DFT results

Calculations on a single N-for-O substitution in a low-density model of amorphous InGaZnO4 at 4.75 g/cm³ with HISS (remark: a learned potential made the glass; not checked against measurements, and a related check on crystals missed) yield a standard deviation among sites of the thermodynamic charge transition level (+1/-1) of 0.24 eV.